Calculated properties

Q: What does B3LYP-D4/C-PCM with no outer waters give for the [Mg(C6H5O7)(OH)(H2O)2]²⁻ anion in water (octahedral, singlet, ligand bound by 1 alcohol OH and 2 carboxyl O, protonated at coordinated alcohol O; ligand, in any protonation state: citrate)?
A: The smallest bond length r(Mg–O) to a ligand carboxyl group is 2.067 angstrom, the longest Mg–O coordination bond length to a carboxyl donor atom is 2.095 angstrom, the Mg–OH (ligand alcohol) bond distance is 2.126 angstrom, the d(Mg–OH) is 1.970 angstrom, the r_min(Mg–O_water) is 2.126 angstrom and the largest Mg–Ow bond distance is 2.155 angstrom.